Computed values

Task: estimate the DFT (PBEsol) result for rutile TiO2 with 1 Dy for Ti and 1 interstitial H in 16 formula units (lowest arrangement found, stress-free, space group P1, the ideal rutile cell's axes a ≤ b) (remark: not checked against measurements; the rutile cell can't hold a distortion that may lower it; undoped rutile TiO2 comes out much too soft; includes local shifts around the defects).
Answer: average Ti polar off-centering along a 0.018 Å, mean polar displacement Δ_Ti along b 0.022 Å and site-averaged Ti polar displacement δ_c 0.042 Å

Task: estimate the r2SCAN+rVV10 result for W(CO)6 on fluorinated cubic bixbyite Y2O3(111) with F_br at 3.1 nm⁻² (not dissociated, surface concentration 0.52E14 cm-2).
Answer: closest bonding distance of adsorbate C to surface Y 3.02 Å, closest bonding distance of adsorbate O to surface Y 2.35 Å, closest bonding distance of adsorbate C to surface O 1.36 Å, maximum adsorption-induced W–C bond length change 0.199 Å and maximum adsorption-induced C–O bond length change 0.114 Å